Computed values

SrZn2GaSi [I4mm], uniaxially strained by +2.4% along [100] / HSE12s / density of states within about 0.2 eV of the Fermi energy: 0.213 states/eV per atom / strain energy per atom: 3.957 meV per atom / uniaxial stress (tension positive): 2.546 GPa
TiSi3C4 [Amm2], -1% (001) biaxial strain / PET-OMat-S (machine-learned potential) / mean atomic volume: 11.1 Å³/atom